First-principles data

compound; case; theory; remark; result
the reaction SiHF* → SiF* + H* on W(110); -; harmonic transition-state theory on rev-vdW-DF2; this method missed its lab check on barriers; "log₁₀ of the forward rate constant k_f (s⁻¹) at 200 °C 12.9; log₁₀ of the forward rate constant k_f (s⁻¹) at 300 °C 12.9; log₁₀ of the forward rate constant k_f (s⁻¹) at 400 °C 13.0; log10(k_rev/s⁻¹) at 300 °C, per site at unit coverages 9.2"
CCO(ads) → C2(ads) + O(ads) on Ru(0001) at an O precoverage of 13.8 nm⁻²; 1.02 nm² cell; harmonic transition-state theory on optB88-vdW//rev-vdW-DF2; the same calculation in rev-vdW-DF2 missed its lab check on clean surfaces' barriers; "log₁₀ of the forward rate constant k_f (s⁻¹) at 200 °C -34.6; log₁₀ of the forward rate constant k_f (s⁻¹) at 300 °C -26.5; log₁₀ of the forward rate constant k_f (s⁻¹) at 400 °C -20.7; log10(k_rev/s⁻¹) at 300 °C, per site at unit coverages 6.5"
the reaction CF2C(O)CC(CF3)O* → CC(CF3)O* + CF2CO* on Rh(211); -; harmonic transition-state theory on RPBE//rev-vdW-DF2; -; "log₁₀ of the forward rate constant k_f (s⁻¹) at 200 °C 2.2; log₁₀ of the forward rate constant k_f (s⁻¹) at 300 °C 4.1; log₁₀ of the forward rate constant k_f (s⁻¹) at 400 °C 5.5; log10(k_rev/s⁻¹) at 300 °C, per site at unit coverages -0.8"
CoCl* dissociation to Co* and Cl* on the Co(0001) surface; -; harmonic transition-state theory on optB88-vdW//rev-vdW-DF2; "the same calculation in rev-vdW-DF2 missed its lab check on barriers; the saddle has no imaginary mode on a rigid slab"; "log₁₀ of the forward rate constant k_f (s⁻¹) at 200 °C 10.1; log₁₀ of the forward rate constant k_f (s⁻¹) at 300 °C 10.4; log₁₀ of the forward rate constant k_f (s⁻¹) at 400 °C 10.6; log10(k_rev/s⁻¹) at 300 °C, per site at unit coverages 10.2"
the reaction CHCO* → CHC* + O* on Ni(111); -; harmonic transition-state theory on RPBE//rev-vdW-DF2; -; "log₁₀ of the forward rate constant k_f (s⁻¹) at 200 °C -7.1; log₁₀ of the forward rate constant k_f (s⁻¹) at 300 °C -3.7; log₁₀ of the forward rate constant k_f (s⁻¹) at 400 °C -1.3; log10(k_rev/s⁻¹) at 300 °C, per site at unit coverages -2.3"
MoO2F2_ads + AlH3_ads → AlH3F_ads + MoO2F_ads over Mo(110); -; harmonic transition-state theory on rev-vdW-DF2; "this method missed its lab check on barriers; a much lower path may exist; DFT didn't follow the whole path; a reactant or product has no intact minimum"; "log10 of the forward rate coefficient in s⁻¹ per surface site at 200 °C, for unit coverages of the reactants -0.3; log10 of the forward rate coefficient in s⁻¹ per surface site at 300 °C, for unit coverages of the reactants 1.9; log10 of the forward rate coefficient in s⁻¹ per surface site at 400 °C, for unit coverages of the reactants 3.4"
CH2CHCHCCCH2* → CH2CCCHCHCH* + H* on Al/Ir-terminated IrAl(110); -; harmonic transition-state theory on rev-vdW-DF2; this method missed its lab check on barriers; "log₁₀ of the forward rate constant k_f (s⁻¹) at 200 °C 6.6; log₁₀ of the forward rate constant k_f (s⁻¹) at 300 °C 7.8; log₁₀ of the forward rate constant k_f (s⁻¹) at 400 °C 8.6; log10(k_rev/s⁻¹) at 300 °C, per site at unit coverages 5.6; log10 of the probability of reaction per surface impingement from the gas at 300 °C 0.0"
dissociation of adsorbed Al(N(CH3)2)2(Cp) into adsorbed Al(N(CH3)2)2 and adsorbed Cp on Al/Rh-terminated RhAl(110); -; harmonic transition-state theory on RPBE//rev-vdW-DF2; an earlier saddle may be higher; "log₁₀ of the forward rate constant k_f (s⁻¹) at 200 °C 13.0; log₁₀ of the forward rate constant k_f (s⁻¹) at 300 °C 13.1; log₁₀ of the forward rate constant k_f (s⁻¹) at 400 °C 13.1; log10(k_rev/s⁻¹) at 300 °C, per site at unit coverages 2.0; log10 of the probability of reaction per surface impingement from the gas at 300 °C -6.8"